Simulation summary

HSE06 gives CaS2 (space group Pna2_1, #33) a me* of 0.74 m_e.
PBEsol predicts that Mg3Zn3S4Se2 (space group P3m1, #156) has a me* of 0.18 m_e.
r2SCAN gives AgP3O8 (space group C2/m, #12) a me* of 0.55 m_e.
r2SCAN predicts that Zn2MoO5 (space group C2, #5) (remark: doubtful: two programs disagree under PBEsol) has a me* of 4.34 m_e.
rev-vdW-DF2 predicts that MgSn3O4 (space group P4mm, #99) has a me* of 0.48 m_e.
PBEsol gives RbLaSe2 (space group R-3m) (on the lattice of RbLaS2) a me* of 0.50 m_e.
HSE06 gives WO3 (space group P-42_1m, #113) (-2.4% uniaxial deformation along [001], cell otherwise fixed) (remark: doubtful) a me* of 0.39 m_e. Experimentally, unstrained WO3 (P21/c) has an electron mass of 0.9 m_e (298 K, approximate value).
rev-vdW-DF2 gives Al2InGaSe2S2 (space group P1, #1) (remark: doubtful: it relaxed to a cell whose proportions differ from the given one's by over 8%) a me* of 0.53 m_e.